DFT results

BLYP predicts that a (11-20)-oriented surface of rhombohedral CrRbSe2 (R3m) (5.7 Å film) (remark: doubtful: it includes the strain energy of another functional's geometry) has a surface energy of 0.27 J/m².

GAM gives a (001)-oriented surface of monoclinic RbSe2Ti (C2/c) (8.3 Å film) a net magnetic moment of 0.25 μB per atom.

r²SCAN predicts that a (110)-oriented surface of C49 Ge2Hf (14.7 Å film) has a density of states within about 0.2 eV of the Fermi level of 0.253 states/eV per atom.

TPSS gives N_O (site 8 of 9) in monoclinic O9Pb3Ti2Zr (Pm) (5.56% N) a net spin moment of the cell of 1 μB and a largest spin moment on one atom of 0.476 μB.

LDA gives Va_O⁰ in cubic In2OSc6 (Fm-3m) (36-atom cell, from the pure elements) (remark: doubtful: it includes the strain energy of another functional's geometry) a formation energy of 6.92 eV.

PBEsol gives theta-Al2Cu (I4/mcm) a density of states within about 0.4 eV of the Fermi level of 0.341 states/eV per atom.

PBEsol gives Ta_Al⁰ (site 1 of 2) in tetragonal Al4Ir5Ta (P4/mmm) (40-atom cell, from the pure elements) (remark: doubtful) a formation energy of 1.36 eV.

HSE06 predicts that Sn_Ga (site 2 of 3) in tetragonal CuGa4La2Rh3 (P-4m2) (1 in 16) has a substitution energy of 0.16 eV.

N12 gives orthorhombic F5K2Ti (Immm) a density of states within about 0.2 eV of the Fermi level of 0.368 states/eV per atom, a spin polarisation near the Fermi level of 100 % and a largest spin moment on one atom of 0.887 μB.

PBEsol gives triclinic Ga2In6SSeTe6 (P1) a volume of 26.4 Å³ per atom.

r²SCAN+rVV10 predicts that Nb_Al in Heusler AlCo2Ti (12.5% Nb) has a density of states within about 0.4 eV of the Fermi level of 0.337 states/eV per atom, a spin polarisation near the Fermi level of 88.56 %, a net spin moment of the cell of 10 μB and a largest spin moment on one atom of 0.980 μB.

HISS predicts that orthorhombic BiLa2SbY2 (Imma) has a density of states within about 0.4 eV of the Fermi level of 0.622 states/eV per atom and an energy of mixing from LaYBi and LaYSb in the P4/nmm structure of 2.110 meV/atom.

LDA gives a (10-10)-oriented surface of trigonal CMoW (P-3m1) (5.3 Å film) a theoretical band gap of 0.00 eV.

r²SCAN gives tetragonal B4Ca2CoRu3 (P-4m2) a density of states within about 0.4 eV of the Fermi level of 0.422 states/eV per atom.

PBEsol+DMFT predicts that Va_Nb⁰ in hexagonal NbO4V (P-6m2) (24-atom cell) has a largest lasting moment of a d shell in the paramagnet of 0.524 μB and a largest instantaneous moment of a d shell of 1.588 μB.

HSE06 predicts that orthorhombic CN3SiTi5 (Imm2) has a theoretical band gap of 0.00 eV.

HSE06 gives Ge_Al in tetragonal Al2MoW5 (P-4m2) (1 in 8) a density of states within about 0.4 eV of the Fermi level of 0.343 states/eV per atom.

LDA predicts that a (010)-oriented surface of monoclinic CaClO2Y (C2/m) (3.9 Å film) (remark: doubtful: it includes the strain energy of another functional's geometry) has a surface energy of 0.88 J/m².

r²SCAN-L gives trigonal Al3Ru6TaTi2 (P-3m1) a density of states within about 0.4 eV of the Fermi level of 0.695 states/eV per atom.

r²SCAN gives Re_Cu (site 1 of 2) in kesterite-type Cu2Se4SnZn (1 in 10) (remark: doubtful) a substitution energy of 3.41 eV.

PBEsol predicts that hexagonal Cd2Th (P6/mmm) (remark: doubtful) has a density of states within about 0.2 eV of the Fermi level of 0.804 states/eV per atom and a mean Fermi velocity of 4.742 10⁵ m/s.

r²SCAN predicts that a (010)-oriented surface of orthorhombic AgInSe2 (Pna21) (17.1 Å film) has an electron affinity of 4.75 eV.

r²SCAN predicts that a neutral Ga vacancy (site 2 of 3) in La2PdNi3Ga4 (P-4m2) (30-atom cell) has a mean outward shift of the defect site's first shell of neighbours of -0.019 Å and a largest shift of a host atom of 0.114 Å.

HSE06 predicts that NbIr3 (R-3m) has a bulk modulus of 357 GPa.

PET-MAD-S 1.6 (machine-learned potential) predicts that a (110)-oriented surface of tetragonal GaMg4Sn5 (P4/mmm) (4.7 Å film) has a surface energy of 0.46 J/m².

r²SCAN predicts that a thin (010)-oriented layer of MoO8VW2 (about 10 Å thick (on the ordered crystal's own axes), with S for the outermost O) (remark: doubtful) has a work function of 5.08 eV.

optPBE-vdW predicts that hexagonal MnPbSnZr6 (P-6) has a formation energy of -0.28 eV per atom.

r²SCAN gives P_Zn in wurtzite OZn (1 in 24) a lattice constant a of 3.248 Å, a lattice constant c of 5.210 Å, a mean distance from the doped site to its 4 nearest neighbours of 2.009 Å and a change in volume per atom of 1.095 %.

PET-OMAD-S (machine-learned potential) gives tetragonal AgAlCuTi (P4mm) (remark: without LO-TO splitting) a highest zone-center phonon frequency of 322 cm⁻¹.

r²SCAN gives monoclinic Al3GaS6 (Cm) a mean distance from Ga to its 4 nearest neighbours of 2.298 Å and a mean distance from Al to its 4 nearest neighbours of 2.270 Å.

vdW-DF3-opt1 gives N substituting for C (next to 4 Si) in Ti2Si3C5 (Imm2) (1 in 25) a substitution energy of -1.84 eV.

AM05 predicts that Si_Ge (next to 4 Ge and 4 Hf) in tetragonal AgGe2Hf (P4/nmm) (1 in 16) has a density of states within about 0.4 eV of the Fermi level of 0.404 states/eV per atom.